Computed values

formula  space group  system  functional  remark  result
hydroxylated m-ZrO<sub>2</sub>(-111) at a bridging OH coverage of 4.5 nm⁻²  -  surface Zr atom (bonded to 6 O, and to S of the adsorbate; 1.8 Å below the adsorbate-free surface's top heavy atom; one of 2 alike) beside reacted H2S (split into SH (on Zr) and H (on O)), θ = 0.75 nm⁻²  r2SCAN ΔSCF on r2SCAN+rVV10 geometries  its lab check passed, but had no case like this; other products may be lower; less sure for a transition metal in a compound  core-level Zr 3d5/2 binding-energy shift (relative to the substrate's own line) -0.02 eV; initial-state part of the Zr 3d5/2 shift (relative to the substrate's own line) 0.02 eV; final-state (screening) part of the Zr 3d5/2 shift (relative to the substrate's own line) -0.04 eV
alpha-quartz silicon dioxide  -  Hf-H pair (Hf<sub>Si</sub>–H<sub>i</sub>), in the q = +1 charge state  r²SCAN  -  Bader charge of O (one atom 3.1 Å from the defect's centre) -1.61 e; Bader charge of O (mean over 3 atoms 3.4 Å from the defect's centre) -1.62 e; Bader charge of Si (one atom 3.6 Å from the defect's centre) 3.22 e; Bader charge of O (one atom 3.6 Å from the defect's centre) -1.62 e; Bader charge of Si (mean over 2 atoms 3.9 Å from the defect's centre) 3.23 e; Bader charge of Si (one atom 4.1 Å from the defect's centre) 3.22 e
4H-SiC  P63mc  Cr on Si's site, 4H polytype, charge +1, spin 1/2, on the hexagonal site of Si, about C1 symmetry, nucleus: C with 1 Cr at 1.89 Å and 3 Si at 1.90 to 1.92 Å, 1.89 Å from the atom with the most spin, mean of 3 alike  HSE  -  isotropic ¹³C hyperfine coupling a -29.0 MHz; axial ¹³C hyperfine coupling b (A∥ = a + 2b) 2.63 MHz; net spin on the atom (in its Voronoi cell) -0.059 electrons; net s spin on the atom (in its PAW sphere) -0.005 electrons; net p spin on the atom (in its PAW sphere) -0.044 electrons
tetragonal Hf<sub>0.5</sub>Zr<sub>0.5</sub>O<sub>2</sub> (P42/nmc) with cation sites 6.25% occupied by Ge and O sites 3.12% vacant, uncompensated  -  relaxed lattice parameters and positions (zero stress), one Hf<sub>15</sub>Zr<sub>15</sub>Ge<sub>2</sub>O<sub>62</sub> SQS, no configurational averaging  DFT-LDA  not checked against measurements; the cell is held, and may deform if free  mean optical permittivity 5.50
reaction Ir(hfac)* + H* → Ir* + Hhfac* on Ir(211)  -  Hhfac: hexafluoroacetylacetone (enol), hfac: hexafluoroacetylacetonate  RPBE//rev-vdW-DF2  this method puts whole depositions too far uphill  reaction energy (each species adsorbed separately) 0.43 eV
tetragonal (P42/nmc) HfO2 with Ti on 6.25% of the cation sites  -  clamped to the polar phase's (001) plane at -1% biaxial strain, in its own lowest orientation, one quasi-random Hf30Ti2O64 cell  GGA-PBEsol  not checked against measurements; the tetragonal cell is distorted, and is tetragonal only on average  mean optical permittivity 5.24
Mo growth on Mo(110) by thermal ALD, half-cycle A: Mo(C<sub>6</sub>H<sub>6</sub>)<sub>2</sub>, half-cycle B: CH<sub>3</sub>CH(CH<sub>3</sub>)OH  -  doses: 10 Pa for 2 s then 100 Pa for 10 s, with 5 s purges  a mean-field microkinetic model on optB88-vdW//rev-vdW-DF2 (worse than guessing on published processes)  this model missed its lab check; the model has no sink for the precursor's carbon, so any that stays limits growth; no growth of Mo, with solid MoC favoured; that may be false, as this functional puts deposition too far uphill; the lack of growth may be false, as a ligand can't leave in the model  net Mo growth per cycle (100 °C) 0.00 atoms/nm²
interstitial oxygen in amorphous gallium zinc oxide (Ga:Zn = 2:1)  -  site giving a peroxo group in the 0 state, bound through one O to two Ga at 2.04 and 2.21 Å and through the other to Zn at 1.94 Å and Ga at 2.03 Å, E<sub>F</sub> at the CB edge, μ_O taken from ½O<sub>2</sub>  r²SCAN  a learned potential made the glass; not checked against measurements, and a related check on crystals missed; one site in one model  formation energy (charge 0) 0.97 eV; formation energy (charge -2) -1.99 eV
zinc-blende GaP  F-43m  N on P's site, neutral  HSE  -  distance from N to Ga (the 4 nearest Ga) 2.07 Å; stretching force constant between N and Ga (the 4 nearest Ga) 4.1 eV/Å²
polar orthorhombic Hf<sub>0.5</sub>Zr<sub>0.5</sub>O<sub>2</sub> (space group 29) with cation-site Ca at 3.12% and compensating O vacancies on 1.56% of the O sublattice  -  Zr<sub>16</sub>Hf<sub>15</sub>CaO<sub>63</sub> SQS supercell, one configuration, matched to the polar phase's (111) plane at -2% biaxial strain, own lowest-energy orientation  r2SCAN+rVV10  -  mean Bader charge of Ca 1.57 e; mean Bader charge of Hf 2.72 e; mean Bader charge of Zr 2.68 e; mean Bader charge of O -1.35 e
elementary step SiFI* → SiI* + F* on the Si-terminated (011) surface of IrSi (axes b < a < c)  -  -  RPBE//rev-vdW-DF2  not checked against measurements; an adsorbate has partly split  reaction energy (each species adsorbed separately) 0.12 eV
polar orthorhombic (Pca21) Hf0.5Zr0.5O2 with Gd on 6.25% of the cation sites and compensating vacancies on 1.56% of the O sites  -  (111) film at +1% biaxial strain, one quasi-random Hf15Zr15Gd2O63 cell, uniform polarization reversal with oxygen crossing the cation planes, through Pbcm  DFT-LDA  the same calculation in r2SCAN+rVV10 missed its lab check; real films switch at far lower fields  intrinsic coercive field from the path's steepest slope (forward) 19.0 MV/cm; intrinsic coercive field from the path's steepest slope (backward) 17.9 MV/cm
gaseous InH3(CO)  -  -  PBE0-D3(BJ)  -  dipole moment 1.64 D; HOMO energy -7.94 eV; calculated HOMO-LUMO gap 6.13 eV; zero-point energy 63.1 kJ/mol; standard entropy at 298 K 318 J/(mol K); harmonic wavenumber of the strongest infrared band 1795 cm-1
CO adsorbate on non-crystalline HfO<sub>2</sub> with an areal density of 6.7 OH groups per nm²  -  undissociated, 0.84 molecules/nm²  RPA@PBEsol//r2SCAN+rVV10  not checked against measurements; one small patch, and a learned potential made the glass  adsorption energy (negative if bound) -0.25 eV
amorphous MoO3 with 4.1 OH per nm² (a model of molybdenum's native oxide), carrying the product of O-H* + MoO2Cl2 → O-MoO2Cl* + HCl  -  reaction MoO2Cl* + H2 → MoHOCl(OH)*, surface cell area 1.46 nm², p = 10 Pa  transition-state theory on HSE06-D3(BJ)//r2SCAN+rVV10  not checked against measurements; one patch of a glass that a learned potential made; the precursor's own reaction is doubtful; the product can fall back, so it assumes a further step that takes 1 s  log10 of the net rate per site in s⁻¹, ignoring competing reactions (150 °C) -15.5; log10 of the net rate per site in s⁻¹, ignoring competing reactions (250 °C) -12.7; log10 of the net rate per site in s⁻¹, ignoring competing reactions (350 °C) -12.2; log10 of the net rate per site in s⁻¹, ignoring competing reactions (450 °C) -12.0
diamond cubic silicon  Fd-3m  substitutional Mo (Mo<sub>Si</sub>), atoms exchanged with reservoirs of the pure elements  r2SCAN with HSE06 band edges  not checked against measurements  formation energy with Fermi level in mid gap 2.84 eV; most stable charge with Fermi level in mid gap 0.00 e
PCl<sub>2</sub>⁺ + NCO⁻ channel in the electron-impact ion-pair dissociation of gas-phase PCl<sub>2</sub>(NCO)  -  -  r2SCAN-D4//ωB97X-D3(BJ)  not checked against measurements  thermochemical threshold energy at 0 K 8.76 eV
CH<sub>2</sub>CHC on Ru(0001)  -  -  RPBE//rev-vdW-DF2  the same calculation in rev-vdW-DF2 missed its lab check  formation energy (against CH4(g) and H2(g)) 3.39 eV
zinc-blende SiGe  F-43m  interstitial vanadium (V, which isn't a vacancy), an ordered alloy, net spin 2 μB at charge +1 and 1 μB at charge 0, in a metastable form at charge +1  HSE  a lower electronic state was found; the spin is unsure; such values missed their lab check  emission width at 0 K (hole capture at charge 0) 0.10 eV
corundum (aluminium oxide)  -  F-Ga pair (F<sub>O</sub>–Ga<sub>Al</sub>), charge +1, atom: Ga with 5 O at 1.84 to 2.05 Å and 1 F at 2.27 Å, part of the defect  r2SCAN ΔSCF  such values missed their lab check, which had only other elements  core-level Ga 2p binding-energy shift (relative to Ga on Al's site at charge 0) 0.79 eV; initial-state part of the Ga 2p shift (relative to Ga on Al's site at charge 0) 0.80 eV; final-state (screening) part of the Ga 2p shift (relative to Ga on Al's site at charge 0) -0.01 eV
zinc-blende AlAs  F-43m  Sn on Al's site, charge +1, no free-carrier scattering, 1e20 defects/cm³  r2SCAN + T-matrix and Boltzmann transport  this method missed its lab check on dopants that give free carriers; the defect's scattering is probably a little low  mean phonon-defect scattering rate (0.5 THz) 0.026 ns⁻¹; mean phonon-defect scattering rate (1 THz) 0.61 ns⁻¹; mean phonon-defect scattering rate (1.5 THz) 6.5 ns⁻¹; mean phonon-defect scattering rate (2 THz) 81 ns⁻¹; mean phonon-defect scattering rate (3 THz) 54 ns⁻¹; mean phonon-defect scattering rate (4 THz) 34 ns⁻¹
CH3CH2C adsorbed on Si-terminated ZrSi2(021) (axes c < a < b)  -  -  r2SCAN+rVV10//rev-vdW-DF2  the same calculation in rev-vdW-DF2 missed its lab check  formation energy (against CH4(g) and H2(g)) 2.19 eV
isolated system of one neutral palladium atom and one neutral indium atom  -  minimum-energy electronic state among those found  scalar-relativistic r2SCAN  -  energy of the next electron configuration found above the lowest (0.35 Å apart) 0.15 eV; energy of the next electron configuration found above the lowest (0.4 Å apart) 0.59 eV; energy of the next electron configuration found above the lowest (0.45 Å apart) 0.04 eV; energy of the next electron configuration found above the lowest (0.5 Å apart) 0.59 eV; energy of the next electron configuration found above the lowest (0.7 Å apart) 0.92 eV; energy of the next electron configuration found above the lowest (1.2 Å apart) 0.21 eV
InGaZnO<sub>4</sub> in the amorphous phase  -  10 O atoms (those within 4 Å of the defect) at an O vacancy (charge 0; the missing O was bonded to 1 In, 1 Ga and 1 Zn; nearest metals In at 1.6 Å, Ga at 1.7 Å, Zn at 2.2 Å, Zn at 3.0 Å and Ga at 3.6 Å)  r²SCAN  not checked against measurements; a learned potential made the glass  mean initial-state O 1s binding-energy shift (relative to the same atoms without the defect) 0.06 eV
wurtzite AlN  P63mc  Ga on Al's site next to interstitial H, charge -1  r²SCAN  -  Bader charge of N (mean over 2 atoms 1.7 Å from the defect's centre) -2.19 e; Bader charge of Al (mean over 2 atoms 2.1 Å from the defect's centre) 2.42 e; Bader charge of N (one atom 2.4 Å from the defect's centre) -2.40 e; Bader charge of Al (mean over 2 atoms 2.6 Å from the defect's centre) 2.41 e; Bader charge of N (one atom 2.8 Å from the defect's centre, the lower in value of 2 sorts there) -2.40 e; Bader charge of N (one atom 2.8 Å from the defect's centre, the higher in value of 2 sorts there) -2.22 e
metallic rhodium  Fm-3m  vacancy-trapped sulfur, vacancy creation plus S insertion beside 8 Rh, H<sub>2</sub>S dissociating to supply S and give off H<sub>2</sub>  r2SCAN+rVV10 on rescaled r2SCAN geometries  not checked against measurements  solution energy (without zero-point energy) 1.06 eV; solution energy (with zero-point energy from r2SCAN) 0.96 eV
the reaction Al(N(CH3)2)Cl* → AlCl* + N(CH3)2* on Al-terminated RuAl(100)  -  -  harmonic transition-state theory on r2SCAN+rVV10//rev-vdW-DF2  the same calculation in rev-vdW-DF2 missed its lab check on barriers  log10 of the forward rate constant in s⁻¹ (200 °C) -1.2; log10 of the forward rate constant in s⁻¹ (300 °C) 1.3; log10 of the forward rate constant in s⁻¹ (400 °C) 3.1; log10 of the backward rate constant in s⁻¹ (300 °C, per site at unit coverages) 10.8
antiperovskite AlY<sub>3</sub>C  -  after r2SCAN structural relaxation  GGA-PBEsol  its Fermi surface is small, so slight doping could change this greatly  ballistic conductance per area (across the (001) plane) 0.0370 ×10¹⁵ S/m²; ballistic conductance per area (across the (110) plane) 0.0350 ×10¹⁵ S/m²; ballistic conductance per area (across the (111) plane) 0.0346 ×10¹⁵ S/m²
bcc W(110)/O/bcc W(110) junction with 3.5 O atoms per nm²  -  written bottom/top, parallel close-packed rows  r2SCAN + Landauer transport  this method missed its lab check on sharp joins of pure metals; an idealized interface  specific resistance 0.577 fΩ m²; mean electron reflection probability 31.6 %; Landauer conductance per area 0.5476 ×10¹⁵ S/m²
wurtzite gallium(III) nitride  P6<sub>3</sub>mc  Sc-on-Ga substitution (Sc<sub>Ga</sub>), neutral defects, 1 × 10²⁰ cm⁻³, directionally averaged  PBEsol (partly with r2SCAN force constants) + T-matrix and Boltzmann transport  the same calculation in r2SCAN missed its lab check; from a small supercell, whose images affect the defect strongly  lattice thermal conductivity at 200 K 248 W/(m K); lattice thermal conductivity at 400 K 124 W/(m K); lattice thermal conductivity at 600 K 82.5 W/(m K)
elementary step SiH<sub>2</sub>Cl<sub>2</sub>* → SiHCl<sub>2</sub>* + H* on the Ni-terminated (100) surface of δ-Ni<sub>2</sub>Si (axes b < a < c)  -  -  rev-vdW-DF2  it probably has a faster way to split  Si-H distance in the transition state (breaking bond) 2.07 Å; magnitude of the transition state's imaginary frequency (rigid slab) 454 cm-1; net Bader charge on the adsorbate in the transition state -0.11 e; zero-point correction to the forward barrier -0.05 eV
gaseous GeO2⁻  -  doublet, anion of: germanium dioxide  ωB97X-D3(BJ)  -  zero-point energy 0.120 eV